Within PET-OMat-S (machine-learned potential), CuAu-ordered Ga2SbAs (P-4m2) is found to have an average volume per atom of 27 Å³ per atom.

Within DFT-PBEsol, the (001) surface of orthorhombic sodium tetrafluoroborate (3.5 Å slab) (remark: doubtful: it includes the strain energy of another functional's geometry) is found to have a surface formation energy of 0.1 J/m2.

The (10-10) surface of AlGa5N6 (#157) (9.6 Å slab) was studied in HSE06@PBE, where its valence band maximum below the vacuum level equals 6.8 eV.

Within DFT-PBEsol, the (010) surface of tantalum pentoxide (#65) (19.7 Å slab) (remark: doubtful: it includes the strain energy of another functional's geometry) is found to have a surface formation energy of 0.8 J/m2.

Nb2LiNaO6 (#146) was studied in LAK, where its theoretical maximum bandgap in the neighbourhood of the Fermi energy equals 3.824 eV and its theoretical energy gap between occupied and unoccupied states equals 3.824 eV.

Within DFT (LDA), an isolated sheet of Y2GeI2 (#166) (layer count 2) is found to have an electron affinity χ of 4.7 eV.

Within DFT-PBE, WC-type zirconium monosulfide (remark: doubtful: differences from other cells or methods may come from unequal k-meshes, smearings or other settings) is found to have a Voigt–Reuss–Hill shear modulus of 86.70 GPa, a Young's modulus (Voigt–Reuss–Hill average) of 215.6 GPa, a C11 of 212.3 GPa, a C12 of 90.31 GPa, a C13 of 97.16 GPa and a C33 of 277.7 GPa.

Within optB86b-vdW, a neutral missing Ni atom in NiCoSi4 (#123) (24-site supercell) is found to have a density of electronic states g(E) within roughly 0.4 eV on either side of the Fermi level of 0.240 states/eV per atom.

Within DFT-PBEsol, the (100) surface of Si2CGe (#31) (5.1 Å slab) is found to have a work function of 4.9 eV.

A film with its surfaces parallel to the (100) planes of iridium oxide (approx. thickness 11 Å, Se instead of the outermost O) was studied in DFT (LDA), where its theoretical band gap equals 0.0 eV.

The (100) surface of Nb2TiHf3N6 (#12) (20.0 Å slab) was studied in DFT-r2SCAN (remark: doubtful: it includes the strain energy of another functional's geometry), where its surface formation energy equals 1.5 J/m2.

Within DFT-PBEsol, the (100) surface of Hf3Ge2 (#127) (10.7 Å slab) is found to have a work function of 3.9 eV.